DFT results

monoclinic Ga₂S₃ [No. 9] by DFT (LDA) (remark: doubtful: it includes the strain energy of another functional's geometry) → E_form -0.80 eV/atom; vs measured: formation enthalpy = -122.8 kcal/mol (298 K)
Ga (0001) surface [No. 166], film thickness 12.3 Å by rev-vdW-DF2 → N(E) within ~0.2 eV of E_F 0.462 states/eV per atom
Pb₃Si₂GeC₆ [No. 157] by DFT-PBEsol → E_form 0.90 eV/atom
ZrHf₅ (112̄0) surface [No. 187], film thickness 9.5 Å by DFT-PBEsol → E_surf 1.99 J/m^2
In3GaN3As [P3m1] by DFT (r2SCAN) → theoretical energy of the lowest unoccupied state relative to the highest occupied state 0.000 eV
Ga₂CdO₄ spinel, substitutional Si impurity at the Ga site, 1 in every 8 substituted by DFT-PBE → substitutional energy -0.88 eV
Bi₂Cu₃ [No. 164] by r2SCAN+D3(BJ) → theoretical E_g 0.00 eV
Mg2Zn3O5 [Cm], Li substituting for Zn (site 3 of 3), 1 in 9 by MACE-MPA-0 (machine-learned potential) → substitutional energy -0.17 eV